OH-terminated m-HfO2(-111) (terminal OH: 2.3 nm⁻², bridging OH: 2.3 nm⁻²), Hf atom (in C8H13HfO; bonded to O and 6 C, and to 2 O of the surface) of the adsorbed product of the step O-H* + Hf(MeCp)2Me(OMe) → O-Hf(MeCp)Me(OMe)* + MeCpH, coverage 0.76 per nm²
functional: r2SCAN ΔSCF on r2SCAN+rVV10 geometries
remark: its lab check passed, but had no case like this; its calibration, in a metal, may not carry over; the product may have lower forms; less sure for a transition metal in a compound
Hf 4f7/2 core ionization energy (relative to the vacuum level of the surface with no adsorbate, calibrated using one experimental peak): 21.01 eV